Computed values

According to r²SCAN+rVV10, the reaction C3H9OSi* + H2O → C3H10OSi + OH* at a full inhibitor layer of hexamethyldisilazane (bound by SiMe3(NHSiMe3) + H* → SiC3H9* + SiC3H11N; 2.5 per nm²) on amorphous HfO2 with 6.7 OH/nm² (1.19 nm² surface unit cell) (remark: one patch of a glass that a learned potential made) has a Bader charge of the reacting Hf atom at the transition state of 2.76 e and a Bader charge of the reacting H atom at the transition state of 0.64 e.